DFT results

According to PBEsol, the neutral nitrogen vacancy (V_N) (next to 1 Ga and 3 In) in InGaAlN₃ (space group P3m1, #156) (36-atom cell) has a mean outward shift of the defect site's first shell of neighbours of -0.086 Å and a largest shift of a host atom of 0.164 Å.
At the HSEsol level, the (11-20) surface of ordered CdSe₀.₅Te₀.₅ (space group P3m1, #156) (6.6 Å film) shows an electron affinity of 3.6 eV.
At the PBEsol level, a neutral fluorine self-interstitial (Fᵢ) in CoF₂ (cobalt(II) fluoride) (space group P4₂/mnm, #136) (24-atom cell) shows a largest shift of a host atom of 0.469 Å.
At the AM05 level, the (11-20) surface of CoCu (space group R-3m, #166) (7.4 Å film) shows a work function of 4.2 eV.